cubic double perovskite Ba<sub>2</sub>YbTaO<sub>6</sub>
functional: r2SCAN
field gradient Vzz (Ba): -0.17 ×10²¹ V/m²
field gradient's asymmetry (Ba): 0.00
quadrupole coupling size (Ba): 0.970 MHz
highest NQR line (Ba): 0.485 MHz
field gradient Vzz (Ta): -0.64 ×10²¹ V/m²
field gradient's asymmetry (Ta): 0.00

Rh<sub>4</sub>PdIn<sub>5</sub> (P4/mmm, no. 123)
functional: r2SCAN
electrons per atom (filled shells, In 5p): 2.0
band centre from the Fermi level (filled shells, In 5p): -4.20 eV

Y2HfZrP4 (P2/m)
functional: r2SCAN
permittivity at 633 nm (ε1): 5.3
permittivity at 633 nm (ε2): 6.9

Rb2Li2CeTe4 (C2/m)
functional: r²SCAN+rVV10
band centre from the valence band top (filled shells, Te 5s): -9.58 eV
electrons per atom (filled shells, Te 5p): 4.8
band centre from the valence band top (filled shells, Te 5p): -1.17 eV